At the r2SCAN+rVV10 level, the reaction O-Hf(C5H5)(NMe2)2* + H2O → O-Hf(C5H5)(NMe2)(OH)* + HNMe2 (co-reactant's ligand exchange; following O-H* + HfCp(NMe2)3 → O-Hf(C5H5)(NMe2)2* + HNMe2; the grafted Hf is bonded to one O of the surface) on α-cristobalite SiO2(101) surface with a single-silanol density of 4.9 nm⁻² (in-plane supercell area 1.63 nm²) shows a length of the new Hf-O bond in the product of 1.95 Å and a length of the new H-O bond in the product of 0.98 Å.